Computed values

At the optB88-vdW level, TaWSeTe3 (No. 6) shows a volume of 26.2 Å³/atom.